DFT results

At the HSE06 ΔSCF on r²SCAN geometries level, a Zn atom (neighbours O at 1.94, 1.98 and 2.14 Å; H at 1.62 Å; nearest metal Zn at 2.93 Å; 1.62 Å from the defect) at an O vacancy holding one H (charge -1; as H on metal; the missing O was bonded to 1 Ga and 2 Zn; nearest metals Ga at 1.6 Å, Zn at 1.7 Å, Zn at 2.3 Å, Zn at 3.1 Å and Zn at 3.2 Å) in non-crystalline In–Ga–Zn oxide with [In]:[Ga]:[Zn] = 1:1:4 (remark: not checked against measurements; a learned potential made the glass; metals trap two of the electrons, and in HSE06 such forms are almost never as stable as charge +1; without the cell's charged background, about 0.2 eV higher per unit of positive charge) shows a Zn 2p core-level shift (CLS) from the mean Zn binding energy in the pristine film of 0.17 eV.

At the r²SCAN ΔSCF level, a Zn atom (neighbours O at 1.96, 2.02, 2.02 and 2.07 Å; nearest metal Zn at 3.17 Å; 2.24 Å from the defect) at interstitial H (charge +1; as a hydroxyl; nearest metals Zn at 2.2 Å, Zn at 2.5 Å, In at 2.6 Å, In at 2.6 Å and In at 2.8 Å) in amorphous In-Zn oxide (In:Zn = 1:2) (remark: not checked against measurements; a learned potential made the glass; without the cell's charged background, about 0.2 eV higher per unit of positive charge) shows a Zn 2p core-level shift (CLS) from the mean Zn binding energy in the pristine film of 0.22 eV.

At the r²SCAN ΔSCF on HSE06 geometries level, a Zn atom (bonded to 4 O at 1.90 to 2.03 Å; 2.9 Å from the defect's centre; 5.3 Å into the amorphous InGaZn4O7 from the other interface) at interstitial H (charge +1; 6.9 Å into the amorphous InGaZn4O7 from the interface) in a stack of a-Al₂O₃ on a-InGaZn₄O₇ (remark: atoms' shifts narrowly missed their lab check; one small model of the interface; atoms move off their sites) shows a Zn 2p CLS vs. the same atom with the defect absent of 0.71 eV.

According to r²SCAN ΔSCF, a Zn atom (with a share of the trapped electrons; neighbours O at 1.93, 2.03 and 2.15 Å; nearest metal In at 2.60 Å; 1.76 Å from the defect) at an O vacancy (charge 0; the missing O was bonded to 1 In and 2 Zn; nearest metals In at 1.2 Å, Zn at 1.8 Å, Zn at 1.8 Å, In at 3.4 Å and Zn at 3.5 Å) in amorphous In-Zn mixed oxide with a molar In-to-Zn ratio of 1:1 (remark: not checked against measurements; a learned potential made the glass) has a Zn 2p core-level shift (CLS) from the mean Zn binding energy in the pristine film of 0.29 eV.

According to HSE06 ΔSCF on r²SCAN geometries, a Zn atom (neighbours O at 2.02, 2.06, 2.08 and 2.18 Å; H at 1.69 Å; nearest metal In at 3.21 Å; 1.69 Å from the defect) at an O vacancy holding one H (charge -1; as H on metal; the missing O was bonded to 1 In, 1 Ga and 1 Zn; nearest metals In at 1.8 Å, Zn at 2.1 Å, Ga at 2.3 Å, In at 3.2 Å and In at 3.3 Å) in amorphous In-Ga-Zn oxide (In:Ga:Zn = 2:3:1) (remark: not checked against measurements; a learned potential made the glass; it may ionize in a larger cell; metals trap two of the electrons, and in HSE06 such forms are almost never as stable as charge +1; includes a lasting rearrangement of the glass; without the cell's charged background, about 0.2 eV higher per unit of positive charge) has a Zn 2p core-level shift (CLS) from the mean Zn binding energy in the pristine film of -0.53 eV.

According to r²SCAN ΔSCF, a Zn atom (neighbours O at 1.90, 1.96, 2.03 and 2.06 Å; nearest metal Ga at 2.75 Å; 2.36 Å from the defect) at interstitial H (charge +1; as a hydroxyl; nearest metals Zn at 2.4 Å, Zn at 2.4 Å, Zn at 2.6 Å, Ga at 2.8 Å and Zn at 2.8 Å) in non-crystalline In–Ga–Zn oxide with [In]:[Ga]:[Zn] = 1:3:6 (remark: not checked against measurements; a learned potential made the glass; includes a lasting rearrangement of the glass; without the cell's charged background, about 0.2 eV higher per unit of positive charge) has a Zn 2p core-level shift (CLS) from the mean Zn binding energy in the pristine film of 0.26 eV.

According to HSE06 ΔSCF on r²SCAN geometries, a Zn atom (neighbours O at 1.97, 1.98 and 2.06 Å; H at 1.62 Å; nearest metal Ga at 3.02 Å; 1.62 Å from the defect) at interstitial H (charge -1; as H on metal; nearest metals Zn at 1.6 Å, Zn at 1.7 Å, Ga at 3.2 Å, Ga at 3.2 Å and Ga at 3.5 Å) in amorphous Ga-Zn mixed oxide with a molar Ga-to-Zn ratio of 1:1 (remark: not checked against measurements; a learned potential made the glass; usually not the lowest form at this charge; includes a lasting rearrangement of the glass; without the cell's charged background, about 0.2 eV higher per unit of positive charge) has a Zn 2p core-level shift (CLS) from the mean Zn binding energy in the pristine film of 0.07 eV.